* F7RbSc2 (Cmmm): DFT (PBEsol) cell volume per atom 14 Å³ per atom
* Ni3Si4(001) surface (C2/m), 17.9 Å thick film: r2SCAN meta-GGA mean nearest-neighbour (NN) spacing 2.285 Å, film thickness (nucleus to nucleus) 16.34 Å, smallest interatomic separation 2.208 Å
* Ag2SrZn (R-3m), neutral carbon interstitial (C_{i}), 32-atom supercell: r2SCAN meta-GGA maximum displacement of a host atom from its unrelaxed position 0.439 Å
* BaCa2Ge3La3Sn3 (C2): r2SCAN meta-GGA enthalpy of formation -0.8 eV per atom
* Fe4CoAl (P4/mmm), neutral Fe vacancy (14-fold site), 24-atom cell, from the pure elements: DFT (PBEsol) formation energy 1.1 eV
* PtRu (P4/nmm): r²SCAN+rVV10 density of electronic states g(E) within roughly 0.4 eV on either side of the Fermi level 0.856 states/eV per atom
* D019 Ir3W, lead substitutional on tungsten (Pb_{W}), substitution level 1/6: HSE06 hybrid DFT density of electronic states g(E) within roughly 0.4 eV on either side of the Fermi level 0.370 states/eV per atom
* Au4InSn2 (Pbam), (010) surface, 5.2 Å film: r2SCAN meta-GGA mean nearest-neighbour (NN) spacing 2.644 Å, film thickness (nucleus to nucleus) 4.125 Å, smallest interatomic separation 2.629 Å
* CaGe6Mn4 (I-42m): DFT (PBEsol) density of electronic states g(E) within roughly 0.4 eV on either side of the Fermi level 0.681 states/eV per atom, electron spin polarization in an energy window around EF -39.97 %, largest local magnetic moment (spin contribution) 1.498 μB
* Cu4Sc3Y (P4/mmm), hafnium substitutional on scandium (Hf_{Sc}) (site 1 of 3), substitution level 1/12: HSE06 hybrid DFT substitution energy E_sub 0.5 eV
* As2K2Si (Ibam), neutral silicon vacancy (V_{Si}), pure-element reservoirs, 30-atom supercell: r2SCAN meta-GGA formation energy 3.0 eV
* Mo2Re2S7Se (Pm): rVV10 density of electronic states g(E) within roughly 0.4 eV on either side of the Fermi level 0.451 states/eV per atom
* BaCa4Zn (P4/mmm), (110) surface, 5.4 Å film: r²SCAN+SOC work function φ 2.6 eV
* Ag2BaSb2(110) surface (P4/nmm), 7.2 Å thick film: HSE06 hybrid DFT density of electronic states g(E) within roughly 0.2 eV on either side of the Fermi level 0.482 states/eV per atom
* Al2GaZr (I4/mmm), neutral aluminum vacancy (V_{Al}), 36-atom supercell: r2SCAN meta-GGA mean radial displacement of the defect's first coordination shell (positive outward) -0.033 Å, maximum displacement of a host atom from its unrelaxed position 0.138 Å
* VSn2S6 (R-3), sheet, 1 layer: r²SCAN+D3(BJ) density of electronic states g(E) within roughly 0.2 eV on either side of the Fermi level 0.348 states/eV per atom
* Cu6La2Sr (P6/mmm): DFT (PBEsol) (remark: without LO-TO splitting) ω_max(Γ) 204 cm-1
* Fe3Mn (P4/mmm): PET-OMat-S (machine-learned potential) enthalpy of formation 0.0 eV per atom
* hexagonal LiO (P63/mmc), copper substitutional on lithium (Cu_{Li}) (site 2 of 2), substitution level 1/16: r2SCAN meta-GGA (remark: doubtful) total magnetization of the cell 2 μB
* Ga2LaSc2(100) surface (I4/mmm), 6.6 Å thick film: DFT (PBEsol) E_surf 1.3 J/m²
* breyite (CaSiO3) (P-1), Pb substituting for Si (site 2 of 3), 1 in 6: HSE06 hybrid DFT (remark: doubtful: two programs disagree under PBEsol) substitution energy E_sub 8.2 eV
* GaN2Ti7 (Fm-3m): DFT-LDA (remark: doubtful: the average over energy may be far from the value at the Fermi level itself, and can even change the other way) density of electronic states g(E) within roughly 0.4 eV on either side of the Fermi level 0.908 states/eV per atom
* Ca2IrSi (R3m), neutral iridium vacancy (V_{Ir}), 28-atom supercell: DFT (PBEsol) density of electronic states g(E) within roughly 0.4 eV on either side of the Fermi level 0.742 states/eV per atom
* Fe4GaZn (C2/m): SevenNet-0 (machine-learned potential) cell volume per atom 12 Å³ per atom